First-principles data

We ran the study of doping limits (r2SCAN+rVV10, against HSE06's band edges) on MgAl₂Te₂Se₂ in R-3m, No. 166 and found that its EF − EV at the p-type doping limit is 0.90 eV, its EC − EF at the n-type doping limit is 0.35 eV and its lesser of the p-type doping limit above EV and the n-type doping limit below EC is 0.35 eV. When NaSi2P3 in C2/c is calculated with the study of doping limits (r2SCAN, against HSE06's band edges), the EF − EV at the p-type doping limit is 0.31 eV, the EC − EF at the n-type doping limit is -0.49 eV and the lesser of the p-type doping limit above EV and the n-type doping limit below EC is -0.49 eV.